Calculated properties

Compound; System; Functional; Remark; (0/-2) charge transition level above the VBM of amorphous InGaZnO4 [eV]
an O vacancy with 2 N in place of 2 O beside it near the interface of amorphous SiO2 on amorphous InGaZnO4 (model 2); 0.5 Å into the amorphous InGaZnO4 from interface 2; HISS; "one site in one model; one charge is only metastable; the glass itself may hold the carrier; the defect moves or rebonds away from this site; includes a wider rearrangement of the stack; the same calculation in HSE06 missed its lab check"; 4.06